According to DFT-r2SCAN, a neutral Ta vacancy in MgTa2Pd9 (P4/mmm) (24-atom cell, from the pure elements) has a formation energy E_f of 2.75 eV.

According to DFT-r2SCAN, a neutral lanthanum vacancy in La2Zn4GaAl3 (P-4m2) (30-site supercell, all Δμ = 0 relative to the elemental phases) has a formation energy E_f of 4.54 eV.

According to DFT (LDA), a neutral silicon antisite on the nickel site (site 1 of 2) in CoNi3Si8 (Fmmm) (24-site supercell, all Δμ = 0 relative to the elemental phases) (remark: doubtful: it includes the strain energy of another functional's geometry) has a formation energy E_f of 3.28 eV.

At the r2SCAN+SOC level, a neutral Zn-on-Zr antisite in Zr2Zn3 (P4/mbm) (30-atom cell, Zr-rich) (remark: doubtful: it includes the strain energy of another functional's geometry) shows a formation energy E_f of 2.18 eV.

At the DFT-PBEsol level, a neutral O interstitial in AuHf (P4/nmm) (32-atom cell, from the pure elements) shows a formation energy E_f of -4.90 eV.

At the DFT-PBEsol level, a neutral palladium vacancy (site 3 of 4) in TiMoPd6 (Pmm2) (32-site supercell, all Δμ = 0 relative to the elemental phases) shows a formation energy E_f of 2.14 eV.

According to AM05, a neutral Ge vacancy in SrNiSn2Ge (I4mm) (25-atom cell, from the pure elements) (remark: doubtful: it includes the strain energy of another functional's geometry) has a formation energy E_f of 1.61 eV.

At the mBEEF level, a neutral rhodium antisite on the hafnium site (next to 9 Hf and 4 Rh) in Hf4RhCu (P4/mmm) (24-site supercell, all Δμ = 0 relative to the elemental phases) (remark: doubtful: it includes the strain energy of another functional's geometry) shows a formation energy E_f of 0.34 eV.

At the DFT-PBEsol level, neutral interstitial cadmium in ordered CdS0.4Se0.6 (I-4m2) (30-site supercell, all Δμ = 0 relative to the elemental phases) shows a formation energy E_f of 2.04 eV.

According to MACE-MPA-0 (machine-learned potential), a neutral scandium antisite on the germanium site in Sc2GeTe (R-3m) (28-site supercell, all Δμ = 0 relative to the elemental phases) has a formation energy E_f of 3.63 eV.

At the rVV10 level, a neutral hafnium vacancy (site 2 of 3) in Hf3ZrS6Se2 (P3m1) (48-site supercell, all Δμ = 0 relative to the elemental phases) shows a formation energy E_f of 7.04 eV.

According to r2SCAN+rVV10, a neutral Cd-on-Te antisite (next to 2 Cd and 4 Pb) in PbCdSTe (Pmm2) (32-atom cell, from the pure elements) has a formation energy E_f of 1.57 eV.

At the PET-OMat-S (machine-learned potential) level, a neutral selenium vacancy (site 5 of 5) in a sheet of TiSn4Se10 (30-site supercell, all Δμ = 0 relative to the elemental phases) shows a formation energy E_f of 0.98 eV.

According to HSE06+D3(BJ), a neutral W vacancy (next to 6 Se) in Ta2W2SSe7 (P3m1) (48-atom cell, from the pure elements) (remark: doubtful: it includes the strain energy of another functional's geometry) has a formation energy E_f of 5.72 eV.

According to PET-OMat-S (machine-learned potential), a neutral platinum vacancy in WRu2Pt (P4/mmm) (32-site supercell, all Δμ = 0 relative to the elemental phases) has a formation energy E_f of 3.72 eV.

According to r2SCAN+rVV10, a neutral selenium vacancy (site 3 of 5) in ZrPt3Se5Te3 (P3m1) (36-site supercell, all Δμ = 0 relative to the elemental phases) has a formation energy E_f of 2.04 eV.